Simulation summary

WC predicts that the (110) surface of HfReS2Te2 in Imm2 (5.3 Å film) (remark: doubtful: it includes the strain energy of another functional's geometry) has a surface energy σ of 0.6 J m⁻².

PBEsol gives the (010) surface of PtNiCu2 in Cm (7.9 Å film) a surface energy σ of 2.2 J m⁻².

PBEsol gives the (010) surface of Ti2SiGe in C2/m (7.3 Å film) a surface energy σ of 1.8 J m⁻².

LDA predicts that the (0001) surface of Sc2O3 in R-3c (7.1 Å film) (remark: doubtful: it includes the strain energy of another functional's geometry) has a surface energy σ of 1.3 J m⁻².

WC predicts that the (100) surface of ordered Zr0.5Ti0.5O2 in C2/m (12.1 Å film) (remark: doubtful: it includes the strain energy of another functional's geometry) has a surface energy σ of 0.8 J m⁻².

SevenNet-0 (machine-learned potential) predicts that the (111) surface of Pt3Al in Pm-3m (6.7 Å film) has a surface energy σ of 1.5 J m⁻².

PET-OMat-S (machine-learned potential) gives the (11-20) surface of TaW2N3 in P-6m2 (7.3 Å film) a surface energy σ of 1.9 J m⁻².

r²SCAN+D4 predicts that the (10-10) surface of wurtzite MgTe (15.8 Å film) has a surface energy σ of 0.4 J m⁻².

PET-OMat-S (machine-learned potential) predicts that the (10-10) surface of ScAlN2 in R-3m (4.4 Å film) has a surface energy σ of 2.5 J m⁻².

PBE predicts that the (010) surface of SrGa2Al2 in Imm2 (6.7 Å film) (remark: doubtful: it includes the strain energy of another functional's geometry) has a surface energy σ of 0.8 J m⁻².

LDA gives the (0001) surface of hexagonal K3Sb (16.0 Å film) (remark: doubtful: it includes the strain energy of another functional's geometry) a surface energy σ of 0.2 J m⁻².

PBEsol predicts that the (010) surface of PbSnS2 in Amm2 (6.1 Å film) has a surface energy σ of 0.5 J m⁻².

r²SCAN predicts that the (100) surface of Fe3NiP2 in Pmn21 (7.0 Å film) (remark: doubtful: it includes the strain energy of another functional's geometry) has a surface energy σ of 1.8 J m⁻².

PBE predicts that the (010) surface of Ga3Sb2P in Imm2 (12.5 Å film) (remark: doubtful: it includes the strain energy of another functional's geometry) has a surface energy σ of 0.5 J m⁻².

PBEsol gives the (111) surface of L12 MnPt3 in Pm-3m (15.6 Å film) a surface energy σ of 2.0 J m⁻².

PBEsol gives the (100) surface of PdNiGe2 in Pmn21 (7.0 Å film) a surface energy σ of 1.5 J m⁻².

PBEsol predicts that the (001) surface of rock-salt RbCl (9.8 Å film) has a surface energy σ of 0.1 J m⁻².

r²SCAN gives the (11-20) surface of GaBN2 in P3m1 (7.2 Å film) a surface energy σ of 0.7 J m⁻².

r²SCAN gives the (110) surface of cubic LaH2 (4.0 Å film) (remark: doubtful: it includes the strain energy of another functional's geometry) a surface energy σ of 0.9 J m⁻².

PBE predicts that the (010) surface of monoclinic ZrO2 in P21/c (5.2 Å film) (remark: doubtful: it includes the strain energy of another functional's geometry) has a surface energy σ of 2.3 J m⁻². When ZrO2 (monoclinic, P21/c) is measured, the mean surface energy is 2.9 J/m² (surface enthalpy, hydrated surface, averaged over facets, calorimetry on nanoparticles).

PBEsol predicts that the (100) surface of MgNb2O6 in P-421m (4.8 Å film) (remark: doubtful: it includes the strain energy of another functional's geometry) has a surface energy σ of 1.0 J m⁻².

SevenNet-0 (machine-learned potential) predicts that the (11-20) surface of LiCuS in P63/mmc (7.8 Å film) has a surface energy σ of 0.3 J m⁻².

LDA gives the (110) surface of TaMnIrAl in F-43m (4.3 Å film) (remark: doubtful) a surface energy σ of 2.7 J m⁻².

PET-MAD-S 1.6 (machine-learned potential) predicts that the (100) surface of LaCuAl3 in I4mm (6.4 Å film) has a surface energy σ of 1.3 J m⁻².